Calculated properties

ScHf4N5 (R-3m), neutral N vacancy (site 2 of 3), 30-atom supercell, referenced to the pure elements / DFT-HSE06 (remark: doubtful: it includes the strain energy of another functional's geometry) / defect formation energy: 3.38 eV
Sr2TlInI6 (R3), neutral Sr vacancy (site 1 of 2), 30-atom supercell, referenced to the pure elements / DFT-PBEsol / defect formation energy: 4.36 eV
Ba2CuGa7 (P4mm), neutral Ba vacancy (next to 4 Cu and 12 Ga), 30-atom supercell, referenced to the pure elements / DFT-HSE06 (remark: doubtful: it includes the strain energy of another functional's geometry) / defect formation energy: 3.48 eV
Mo2V2S3Te5 (P3m1), neutral Mo vacancy (site 1 of 2), 36-atom supercell, referenced to the pure elements / r2SCAN+rVV10 (remark: doubtful: it includes the strain energy of another functional's geometry) / defect formation energy: 3.72 eV
ScPd7As2 (I4/mmm), neutral As vacancy, 30-atom supercell, referenced to the pure elements / DFT-PBEsol / defect formation energy: 2.00 eV
Ti5Ge3 (Fmmm), neutral Ge vacancy (10-fold site), 32-atom cell, Ti-rich / r2SCAN+D3(BJ)-ATM / defect formation energy: 3.00 eV
Co3Sn4 (R-3m), neutral Co vacancy (next to 1 Co and 7 Sn), 28-atom cell, Sn-rich / PET-OMat-S (machine-learned potential) / defect formation energy: 0.46 eV
MgV2ZrO6 (R3), neutral O vacancy (site 2 of 2), 40-atom supercell, referenced to the pure elements / DFT-r2SCAN / defect formation energy: 6.02 eV
AgSn2TeSe3 (R-3m), neutral antisite Te on the Sn sublattice (next to 6 Se), 28-atom supercell, referenced to the pure elements / PET-OMat-S (machine-learned potential) / defect formation energy: 1.10 eV
Y2Pt8P (Cm), neutral O interstitial, 33-atom cell, from the pure elements / DFT-r2SCAN / defect formation energy: -1.62 eV
Sc3Ni8In (R3m), neutral Ni vacancy (site 1 of 4), 36-atom supercell, referenced to the pure elements / DFT-r2SCAN / defect formation energy: 1.52 eV
BaAu3Si (I4mm), neutral Au vacancy (9-fold site), 25-atom supercell, referenced to the pure elements / DFT-PBEsol / defect formation energy: 0.91 eV
Mg4YCu2 (R-3m), neutral Y vacancy, 28-atom supercell, referenced to the pure elements / DFT-PBEsol (remark: doubtful) / defect formation energy: 1.63 eV
Co2NiCu (P3m1), neutral antisite Ni on the Cu sublattice, 36-atom supercell, referenced to the pure elements / DFT-PBEsol / defect formation energy: -0.09 eV
Ge2Sb4STe7 (Pm), neutral Ge interstitial, 28-atom cell, from the pure elements / r2SCAN+rVV10 / defect formation energy: 1.81 eV
Zr6NbC7 (R-3m), neutral C vacancy (site 4 of 4), 42-atom cell, from the pure elements / MACE-MPA-0 (machine-learned potential) / defect formation energy: 0.83 eV
CaCu11Si (P-1), neutral antisite Si on the Cu sublattice (next to 8 Cu and 2 Si), 26-atom supercell, referenced to the pure elements / DFT (LDA) (remark: doubtful: it includes the strain energy of another functional's geometry) / defect formation energy: -0.04 eV
Rh5Pt2 (I4/mmm), neutral Rh vacancy (site 3 of 3), supercell of 35 atoms, under rhodium-rich conditions / DFT-PBEsol / defect formation energy: 2.13 eV
Cd4SSe2Te (R3m), neutral antisite S on the Se sublattice (site 1 of 2), 32-atom supercell, referenced to the pure elements / SevenNet-0 (machine-learned potential) / defect formation energy: 0.03 eV
BaCuSn (P63/mmc), neutral Sn vacancy, 24-atom supercell, referenced to the pure elements / DFT-PBEsol / defect formation energy: 1.93 eV
Ta3Pd7Au2 (I4/mmm), neutral antisite Au on the Pd sublattice (next to 2 Au, 6 Pd and 4 Ta), 24-atom supercell, referenced to the pure elements / DFT-HSE06 (remark: doubtful: it includes the strain energy of another functional's geometry) / defect formation energy: 1.01 eV
ordered CoGe0.375Si0.625 (R3), neutral B interstitial, 64-atom supercell, referenced to the pure elements / MACE-MPA-0 (machine-learned potential) / defect formation energy: 2.33 eV
Sn3Ge3STe5 (P1), neutral Sn vacancy (next to 6 Te), 24-atom supercell, referenced to the pure elements / DFT-PBEsol / defect formation energy: 0.72 eV
Sc2Pt8As (P4/mmm), neutral Sc vacancy, 33-atom supercell, referenced to the pure elements / DFT-r2SCAN / defect formation energy: 5.87 eV
Ga6NP5 (C222), neutral P vacancy (site 2 of 3), 24-atom cell, from the pure elements / DFT-HSE06 (remark: doubtful: it includes the strain energy of another functional's geometry) / defect formation energy: 3.24 eV
Li2In2SiS6 (Cc), neutral S vacancy (site 6 of 6), 44-atom cell, from the pure elements / DFT-HSE06 / defect formation energy: 2.41 eV
Ba4ScBi3O12 (Im-3m), neutral antisite Sc on the Bi sublattice, 40-atom supercell, referenced to the pure elements / MACE-MPA-0 (machine-learned potential) / defect formation energy: -5.77 eV
Chevrel-phase YMo6S8, neutral antisite Y on the Mo sublattice, 30-atom supercell, referenced to the pure elements / DFT-r2SCAN / defect formation energy: -0.43 eV
Mg2Rh5NiB2 (P4/mbm), neutral Ni vacancy, 40-atom supercell, referenced to the pure elements / DFT-PBEsol / defect formation energy: 1.16 eV
In4GaPSb4 (Cm), neutral Sb vacancy (site 4 of 4), 30-atom cell, from the pure elements / r2SCAN+SOC (remark: doubtful: it includes the strain energy of another functional's geometry) / defect formation energy: 2.83 eV
BaCa3Pd (Pm-3m), neutral B interstitial, 40-atom cell, from the pure elements / r2SCAN+SOC (remark: doubtful: it includes the strain energy of another functional's geometry) / defect formation energy: 1.46 eV
ordered Zr0.5Ti0.5N (I41/amd), neutral antisite Ti on the Zr sublattice, 32-atom supercell, referenced to the pure elements / DFT-PBEsol / defect formation energy: 0.03 eV